Simulation summary

amorphous Ga-Zn oxide (Ga:Zn = 5:1), Ga atom (with a share of the trapped electrons; neighbours O at 1.84, 1.84 and 1.87 Å; nearest metal Ga at 2.40 Å; 1.68 Å from the defect) at an O vacancy (charge 0; the missing O was bonded to 2 Ga and 1 Zn; nearest metals Ga at 1.6 Å, Ga at 1.7 Å, Zn at 2.6 Å, Ga at 3.0 Å and Ga at 3.3 Å) by LAK on r2SCAN geometries (remark: such values missed their lab check; a learned potential made the glass) -> quadrupole coupling C_Q of ⁷¹Ga -13.6 MHz, field-gradient asymmetry η 0.36
a-Ga-Zn-O (cation ratio Ga:Zn = 2:1), Ga atom (bonded to 4 O; 3.15 Å from the defect) at interstitial H (charge -1; as H on metal; nearest metals Ga at 1.5 Å, Ga at 2.5 Å, Ga at 2.8 Å, Ga at 3.0 Å and Ga at 3.1 Å) by HSE06 on r2SCAN geometries (remark: such values missed their lab check; a learned potential made the glass; usually not the lowest form at this charge) -> quadrupole coupling C_Q of ⁷¹Ga 17.9 MHz
amorphous Ga2O3 (a-Ga2O3), Ga atom (bonded to 4 O and 1 H; to 5 O without the defect; 1.81 Å from the defect) at an O vacancy with one H 2.6 Å away (charge -1; as H on metal; the missing O was bonded to 4 Ga; the metals nearest to the vacant site are Ga at 1.5 Å, Ga at 1.8 Å, Ga at 2.3 Å, Ga at 2.3 Å and Ga at 3.3 Å) by LAK on r2SCAN geometries (remark: such values missed their lab check; a learned potential made the glass; metals trap two of the electrons) -> quadrupole coupling C_Q of ⁷¹Ga -13.1 MHz
amorphous In-Ga oxide (In:Ga = 1:5), Ga atom (bonded to 5 O; 3.99 Å from the defect) at an O vacancy (charge +2; the missing O was bonded to 1 In and 2 Ga; nearest metals Ga at 2.5 Å, In at 2.7 Å, In at 3.4 Å, Ga at 3.6 Å and Ga at 3.7 Å) by r2SCAN (remark: such values missed their lab check; a learned potential made the glass; includes a lasting rearrangement of the glass) -> quadrupole coupling C_Q of ⁷¹Ga 7.8 MHz, field-gradient asymmetry η 0.35
amorphous indium gallium zinc oxide with an atomic ratio of In:Ga:Zn = 1:4:1, Ga atom (bonded to 5 O; to 6 O without the defect; 2.21 Å from the defect) at an O vacancy holding two H (charge +2; as one H on metal and a hydroxyl; the missing O was bonded to 1 In, 1 Ga and 2 Zn; nearest metals Zn at 1.9 Å, Zn at 2.0 Å, Ga at 2.2 Å, In at 2.4 Å and Ga at 3.5 Å) by r2SCAN (remark: such values missed their lab check; a learned potential made the glass; the structure isn't a minimum in HSE06) -> quadrupole coupling C_Q of ⁷¹Ga 8.2 MHz, field-gradient asymmetry η 0.78
amorphous Ga-Zn oxide (Ga:Zn = 1:1), Ga atom (bonded to 4 O at 1.83 to 1.88 Å) (the 3rd highest in coupling of 3 such), defect-free, quenched sample 6 by r2SCAN (remark: such values missed their lab check; a learned potential made the glass) -> quadrupole coupling C_Q of ⁷¹Ga -17.3 MHz, field-gradient asymmetry η 0.89